Computed values

Compound	Functional	Remark	Energy of the proposed path's top above the adsorbed reactant [eV]
scission of surface-bound MoO(CH2CHCH2) into surface-bound MoO and CH2CHCH2 on Mo(110)	rev-vdW-DF2	this method missed its lab check; no saddle, as the path falls straight to the products	1.17